Computed values

Calculations on Al4Sb2Te3 [Imm2] with r2SCAN+D4 yield a density of 4.38 g/cm³ and an energy above competing phases of 9 meV/atom.